[WC] Al (aluminium): density of states within about 0.2 eV of the Fermi energy = 0.384 states/eV per atom, average Fermi velocity = 14.93 10⁵ m/s
[PBE] La2AuGe3Si3 in No. 38, at 4 GPa: density of states within about 0.2 eV of the Fermi energy = 0.280 states/eV per atom
[vdW-DF-C09] Ni3Ru4 in No. 139: density of states within about 0.2 eV of the Fermi energy = 1.282 states/eV per atom
[PBE] AuGaSe2 in No. 156, at 2 GPa: density of states within about 0.2 eV of the Fermi energy = 0.289 states/eV per atom
[PW91] PtCo2Ni in No. 156, -1.6% uniaxial strain along [1-100]: density of states within about 0.2 eV of the Fermi energy = 0.898 states/eV per atom, average Fermi velocity = 3.527 10⁵ m/s, spin polarization near the Fermi level = -62.34 %, largest single-site spin moment (m_max) = 1.793 μ_B, E_strain = 3.102 meV/atom, tension-positive uniaxial stress = -5.075 GPa
[PBEsol] PbGeCO in No. 160: density of states within about 0.2 eV of the Fermi energy = 0.084 states/eV per atom
[PBEsol] ZrSSe, isolated sheet, on the lattice of TiSSe: density of states within about 0.2 eV of the Fermi energy = 0.277 states/eV per atom
[vdW-DF] VOS in No. 31, on the lattice of TaOS: density of states within about 0.2 eV of the Fermi energy = 0.318 states/eV per atom, spin polarization near the Fermi level = 97.64 %, largest single-site spin moment (m_max) = 1.157 μ_B